Computed values

S-doped 2H-MoSe$_{2}$ (P63/mmc) with 2.08% of Se sites substituted (6.7×10²⁰ cm⁻³), bulk layered compound, periodic impurities in the neutral charge state, lattice vectors from r2SCAN+rVV10 before doping, SOC off by r2SCAN on r2SCAN+rVV10 geometries (remark: not checked against measurements) -> E$_{C}$ at 0.25 of K→H minus E$_{CBM}$ (undoped host) 0.179 eV, doping-induced change in the separation from the CB minimum of the conduction valley at 0.25 of the way from K to H -0.016 eV, depth of the valence valley at K below the valence band edge in the undoped host 0.323 eV, change on doping in the depth of the valence valley at K below the valence band edge 0.013 eV
P-doped 2H-MoSe$_{2}$ (P63/mmc) with 2.08% of Se sites substituted (6.7×10²⁰ cm⁻³), bulk layered compound, periodic impurities in the neutral charge state, lattice vectors from r2SCAN+rVV10 before doping, SOC off by HSE06 on r2SCAN+rVV10 geometries (remark: not checked against measurements) -> E$_{C}$ at 0.25 of K→H minus E$_{CBM}$ (undoped host) 0.170 eV, doping-induced change in the separation from the CB minimum of the conduction valley at 0.25 of the way from K to H -0.023 eV, depth of the valence valley at K below the valence band edge in the undoped host 0.272 eV, change on doping in the depth of the valence valley at K below the valence band edge 0.145 eV